DFT results

orthorhombic TaNb12Sb3 (tantalum niobium antimonide) (Pmmm), titanium-on-niobium substitution (site 3 of 5), 8.33% Ti by LAK -> density of states within about 0.4 eV of the Fermi energy 0.771 states/eV per atom
La4GePTe2 (P2/m) by r²SCAN+SOC -> density of states within about 0.4 eV of the Fermi energy 0.324 states/eV per atom
tetragonal Mg3Sc12Zr intermetallic (P4/mmm), hafnium-on-scandium substitution (site 2 of 5), 1 in 24 by HSE06 -> density of states within about 0.4 eV of the Fermi energy 1.013 states/eV per atom
tetragonal Fe3Co4Ni5 intermetallic (P-4m2) by PBEsol -> density of states within about 0.4 eV of the Fermi energy 0.911 states/eV per atom, spin polarization near the Fermi level -39.29 %, largest local spin magnetic moment μ_spin 2.713 μ_B
Ta2NbAl9 (I4/mmm), neutral Nb vacancy, 48-atom cell by r2SCAN -> density of states within about 0.4 eV of the Fermi energy 0.195 states/eV per atom
MnPtNi2 (P4/mmm), neutral O interstitial, 32-atom cell by N12 -> density of states within about 0.4 eV of the Fermi energy 1.044 states/eV per atom, spin polarization near the Fermi level 7.17 %, total spin magnetic moment of the cell 37.96 μ_B, largest local spin magnetic moment μ_spin 3.328 μ_B
tetragonal NiCuZnAl intermetallic (P4mm) by r2SCAN -> density of states within about 0.4 eV of the Fermi energy 0.339 states/eV per atom
Ge4SiC (I-4m2) by PBEsol -> density of states within about 0.4 eV of the Fermi energy 0.121 states/eV per atom
MoPt2-type WPt2, iridium-on-platinum substitution, 1 in 18 by r²SCAN-L -> density of states within about 0.4 eV of the Fermi energy 0.521 states/eV per atom
PdNiAgIn2 (P3m1), Zn substituting for Pd (next to 6 Ag, 2 In and 3 Ni), 1 in 6 by BEEF-vdW -> density of states within about 0.4 eV of the Fermi energy 0.470 states/eV per atom
tetragonal SrMgRh2Ge2 (strontium magnesium rhodium germanide) (P4mm), gallium-on-germanium substitution (site 1 of 2), 1 in 8 by r²SCAN+SOC -> density of states within about 0.4 eV of the Fermi energy 0.376 states/eV per atom
monoclinic Mg5Au6Ga intermetallic (C2/m), neutral magnesium vacancy (next to 8 Au and 6 Mg), 24-atom cell by LDA (remark: doubtful) -> density of states within about 0.4 eV of the Fermi energy 0.306 states/eV per atom
Cu4Zn3 (R-3), Al substituting for Zn, 1 in 12 by HSE06 -> density of states within about 0.4 eV of the Fermi energy 0.219 states/eV per atom
tetragonal TaFe2Ni9 intermetallic (P4/mmm), neutral iron vacancy, 48-atom cell by r2SCAN -> density of states within about 0.4 eV of the Fermi energy 0.529 states/eV per atom, spin polarization near the Fermi level -48.66 %, total spin magnetic moment of the cell 38.45 μ_B, largest local spin magnetic moment μ_spin 3.311 μ_B
orthorhombic Ge3Si3C4 (Imm2) by HSE06 -> density of states within about 0.4 eV of the Fermi energy 0.086 states/eV per atom
tetragonal Fe3Co5 intermetallic (P4mm) by PBEsol -> density of states within about 0.4 eV of the Fermi energy 0.995 states/eV per atom, spin polarization near the Fermi level -61.84 %, largest local spin magnetic moment μ_spin 2.712 μ_B
Heusler DyAg2In by r²SCAN-L -> density of states within about 0.4 eV of the Fermi energy 1.397 states/eV per atom, spin polarization near the Fermi level -70.99 %, largest local spin magnetic moment μ_spin 4.498 μ_B
monoclinic SnHfNb2S8 (tin hafnium niobium sulfide) (P2/m), neutral sulfur vacancy (next to 1 Nb and 2 Sn), 24-atom cell by HSE06+D3(BJ) -> density of states within about 0.4 eV of the Fermi energy 0.282 states/eV per atom
tetragonal ZrNi2Si2 (zirconium nickel silicide) (I4/mmm), magnesium-on-nickel substitution, 1 in 10 by HSE06 -> density of states within about 0.4 eV of the Fermi energy 0.334 states/eV per atom
tetragonal Mg2Au9Ag intermetallic (P4/mmm) by HSEsol -> density of states within about 0.4 eV of the Fermi energy 0.239 states/eV per atom
cubic MnRh2Ga intermetallic (Fm-3m), nickel-on-manganese substitution, 25% Ni by HSE06 -> density of states within about 0.4 eV of the Fermi energy 0.205 states/eV per atom, spin polarization near the Fermi level 10.06 %, total spin magnetic moment of the cell 16.25 μ_B, largest local spin magnetic moment μ_spin 4.180 μ_B
hexagonal La2Ni2GeAs (P-6m2), cerium-on-lanthanum substitution, 1 in 8 by PBEsol -> density of states within about 0.4 eV of the Fermi energy 0.959 states/eV per atom
tetragonal WPd12Sn3 intermetallic (P4/mmm), neutral palladium vacancy (site 3 of 5), 32-atom cell by r2SCAN -> density of states within about 0.4 eV of the Fermi energy 0.505 states/eV per atom
orthorhombic Co2HfCSi (Cmcm) by PBEsol -> density of states within about 0.4 eV of the Fermi energy 0.714 states/eV per atom
orthorhombic La3Ga4 intermetallic (Immm) by PBEsol -> density of states within about 0.4 eV of the Fermi energy 0.883 states/eV per atom, Voigt–Reuss–Hill shear modulus 27.54 GPa, aggregate Young's modulus Y (VRH) 71.20 GPa, νH 0.293, aggregate compressional wave velocity VP 3.785 km s⁻¹, transverse acoustic velocity vT in polycrystalline form 2.049 km s⁻¹
hexagonal RhCo4 intermetallic (P-6m2), iron-on-cobalt substitution (site 1 of 5), 12.5% Fe by BLYP -> density of states within about 0.4 eV of the Fermi energy 1.267 states/eV per atom, spin polarization near the Fermi level -25.65 %, total spin magnetic moment of the cell 14.69 μ_B, largest local spin magnetic moment μ_spin 2.384 μ_B
tetragonal ScPdGa5 intermetallic (P4/mmm), neutral scandium-on-palladium antisite defect, 28-atom cell by PBEsol -> density of states within about 0.4 eV of the Fermi energy 0.382 states/eV per atom
hexagonal SrGaSi (strontium gallium silicide) (P-6m2), germanium-on-gallium substitution, 1 in 8 by PBEsol -> density of states within about 0.4 eV of the Fermi energy 0.387 states/eV per atom
tetragonal ScZr2Al intermetallic (P4/mmm), hafnium-on-zirconium substitution, 25% Hf by r2SCAN -> density of states within about 0.4 eV of the Fermi energy 0.948 states/eV per atom
tetragonal Nb2Cr intermetallic (I4/mmm), neutral chromium vacancy, 27-atom cell by r²SCAN+rVV10 -> density of states within about 0.4 eV of the Fermi energy 0.995 states/eV per atom
trigonal Pt5Se6Te4 (P-3m1), indium-on-platinum substitution (next to 3 Se and 3 Te), 1 in 20 by r²SCAN+D3(BJ) -> density of states within about 0.4 eV of the Fermi energy 0.284 states/eV per atom
rhombohedral IrRh intermetallic (R-3m), neutral iridium vacancy, 32-atom cell by PBEsol -> density of states within about 0.4 eV of the Fermi energy 1.139 states/eV per atom